Computed values

Compound & Space group & Case & Functional & Result \\
\hline
ordered ZnGa₀.₅Al₀.₅ & C2/m & at 16 gigapascals & HSE06 & DOS within ~0.2 eV of EF 0.253 states/eV per atom; mean Fermi velocity ⟨vF⟩ 15.23 10⁵ m/s \\
Hf3TaCN3 & Pmm2 & - & PBEsol & E_f -1.54 eV atom⁻¹ \\